Computed values

Calculations on the reaction N-H* + Ti(C5Me5)(OMe)3 → N-Ti(C5Me5)(OMe)2* + MeOH (first ligand exchange) on β-Si₃N₄(0001) surface with 6.0 NH₂/nm² and 6.0 NH/nm² (lateral cell size 1.50 nm²) with HSE06-D3(BJ)//r²SCAN+rVV10 yield a post-reaction slab LUMO (vs. vacuum, any volatile product removed) of -0.97 eV.
Calculations on the etch step (*Ge)GeHCl2 + HCl(g) → *GeH + GeHCl3(g) (HCl breaking the last Ge-Ge back bond) on Ge(111), with one H on each top Ge atom (1.25 nm² cell) with HSE06-D3(BJ)//r²SCAN+rVV10 (remark: its k-points omit Γ, so the gap may be too wide) yield an E_LUMO of the reacted slab (E_vac = 0, any gas product removed) of -3.05 eV.
With HSE06-D3(BJ)//r²SCAN+rVV10, we obtain for the etch step *Al + *OH + HF(g) + HF(g) → *Al-F + HF(g) + H2O(g) (HF turning OH into H2O, with a second HF as the proton's relay) on AlN(10-10), with one OH on each top Al and one H on each top N (0.93 nm² cell) (remark: the surface is metastable, as it has a lower form) an E_LUMO of the reacted slab (E_vac = 0, any gas product removed) of -1.91 eV.
Calculations on the reaction O-GaEt2* + NH2 → O-GaEt(CH2CH2)* + NH3 (hydrogen abstraction by a radical; following O-H* + GaEt3 → O-GaEt2* + C2H6; the grafted Ga is bonded to one O and one OH of the surface) on α-cristobalite SiO2(101) with 4.9 single silanols per nm² (1.63 nm² cell) with HSE06-D3(BJ)//r²SCAN+rVV10 yield a post-reaction slab LUMO (vs. vacuum, any volatile product removed) of -1.62 eV.
With HSE06-D3(BJ)//r²SCAN+rVV10, we obtain for the reaction Al(CH3)3(g) + H* → Al(CH3)2* + CH4(g) (exchange with a surface group; the two bonds swap partners) at a surface Si atom on hydrogen-terminated 4H-SiC(11-20) surface (lateral cell size 1.07 nm²) (remark: its k-points omit Γ, so the gap may be too wide) a post-reaction slab LUMO (vs. vacuum, any volatile product removed) of -1.71 eV.
Calculations on the etch step (*Ge)(*Si)(*SiH)Ge(OH) + H2O(g) + H2O(g) → (*Si)(*SiH)Ge(OH)2 + *GeH + H2O(g) (H2O breaking the Ge-Ge back bond, with a second H2O as the proton's relay) on Si₀.₅Ge₀.₅(100)-(2×1):H (one H per dimer atom) (initial d(Ge–O) = 1.81 Å, d(Ge–Si) = 2.40 and 2.47 Å, d(Ge–Ge) = 2.45 Å at the reacting Ge, cleaved bond 2.45 Å, cell area 1.22 nm²) with HSE06-D3(BJ)//r²SCAN+rVV10 (remark: its k-points omit Γ, so the gap may be too wide; one random arrangement of the alloy) yield an E_LUMO of the reacted slab (E_vac = 0, any gas product removed) of -3.28 eV.
With HSE06-D3(BJ)//r²SCAN+rVV10, we obtain for the etch step *Ga + *OH + HF(g) → *Ga-F + H2O(g) (HF turning OH into H2O; once the site has reacted with 1 HF) on bare β-Ga2O3(010) (1.37 nm² cell) (remark: the surface is metastable, as it has a lower form) an E_LUMO of the reacted slab (E_vac = 0, any gas product removed) of -4.44 eV.